First-principles data

According to HSE06 on r2SCAN geometries, an O atom (bonded to 2 In and 1 Zn; to 2 In, 1 Ga and 1 Zn without the defect; 3.68 Å from the defect) at interstitial H (charge -1; as H on metal; nearest metals Zn at 1.7 Å, Ga at 1.8 Å, Ga at 3.0 Å, Zn at 3.3 Å and Ga at 3.3 Å) in a-InGaZnO4 obtained at a quenching rate of 3 K ps⁻¹ (remark: such values missed their lab check; a learned potential made the glass; usually not the lowest form at this charge; includes a lasting rearrangement of the glass) has an oxygen-17 quadrupolar coupling C_Q of 4.33 MHz.